| crystal | system | theory | remark | ΔH_298 with respect to the isolated reactants [kJ mol⁻¹] |
|---|---|---|---|---|
| the reactant complex of the gas-phase ligand exchange YCp3 + AlCl3 → YCp2Cl + AlCpCl2 | singlet | r2SCAN-D4//ωB97X-D3(BJ) | not checked against measurements | -91.1 |
| reactant complex of the gas-phase ligand exchange IrF6 + Al(N(CH3)2)3 → Ir(N(CH3)2)F5 + Al(N(CH3)2)2F | quartet spin state | ωB97M-V//ωB97X-D3(BJ) | not checked against measurements; spin-contaminated; strong spin-orbit coupling is left out | -409.5 |
| product complex of the gas-phase ligand exchange Mo((CH3)3CN)2Cl2 + AlH3 → MoH((CH3)3CN)2Cl + AlH2Cl | 2S+1 = 1 | PW6B95-D3(BJ)//ωB97X-D3(BJ) | not checked against measurements | -185.5 |
| reactant complex (RC) of Ir(Me-amd)(CO)<sub>2</sub> + CH<sub>3</sub>OH → IrH(Me-amd)(CH<sub>3</sub>O)(CO)<sub>2</sub>, a gas-phase oxidative addition | singlet; Me-amd: N,N'-dimethylacetamidinate | PW6B95-D3(BJ)//ωB97X-D3(BJ) | not checked against measurements | -23.8 |